DFT results

ordered Ga0.5Al0.5As0.5Sb0.5(010) [Pmm2, #25], 14.6 Å thin film by HISS => computed band gap 1.25 eV
Y5Si3 [P6_3/mcm, #193], Re_{Si}, 1 of 12 replaced by AM05 => density of states within about 0.4 eV of the Fermi level 0.689 states/eV per atom
Pb2RuBiO6, thin (001)-oriented layer, roughly 8 angstroms thick, using the ordered phase's crystallographic axes, outermost lead atoms replaced by barium by r²SCAN => largest spin moment on one atom 1.939 μB
Y4Rh3Pd [P4/mmm, #123], neutral V_{Pd}, 32-atom cell, μ_i = μ_i(pure element) by MS-B86bl (remark: doubtful: it includes the strain energy of another functional's geometry) => formation energy 1.72 eV
Zr2TiC2 [C2/m], (010) surface, 4.7 Å film by r²SCAN => surface energy 1.76 J/m2
BaInP(100) [Pnma, #62], 3.8 Å thin film by SG4 => electron affinity 2.55 eV
InGa5Se2S4 [Cm, #8] by LAK (remark: doubtful: it includes the strain energy of another functional's geometry) => formation energy -0.78 eV/atom
ordered NbAs0.5P0.5 [Cm, #8] by LAK (remark: doubtful: it includes the strain energy of another functional's geometry) => formation energy -0.87 eV/atom
MgCd3Zn2O6 [R3], Ag substituting for Cd, 1 in 12 by GGA-PBEsol => net spin moment of the cell 1 μB, largest spin moment on one atom 0.269 μB
rhombohedral lanthanum gallate [R-3c, #167] by DD-r²SCANH => computed widest gap near the Fermi level 6.209 eV, computed gap between filled and empty levels 6.209 eV; vs experimental value: LaGaO3 (orthorhombic perovskite, Pnma): band gap = 4.4 eV
Ti4SiC2S [P-6m2, #187], B_{C}, 1 of 8 replaced by r²SCAN => density of states within about 0.4 eV of the Fermi level 0.346 states/eV per atom
Au4Ag4Sn(110) [I4/mmm, #139], 18.9 Å thin film by HSE12s (remark: doubtful) => density of states within about 0.2 eV of the Fermi level 0.239 states/eV per atom